DFT results

monoclinic Bi3SbTe6 [Cm], sheet, 3-layer by PET-MAD-S 1.6+D3(BJ) (machine-learned potential) => cleaving energy 0.34 J/m²
1T-PtSe2 [P-3m1], sheet, 2 layers by PBE+D3(BJ) => cleaving energy 0.71 J/m²
1T-SnSSe, sheet, 1-layer-thick film by r2SCAN+rVV10 => cleaving energy 0.27 J/m²
monoclinic tungsten sulfoselenide (WSeS) [C2/m], sheet, 1-layer-thick film by r2SCAN+D3(BJ) => cleaving energy 0.45 J/m²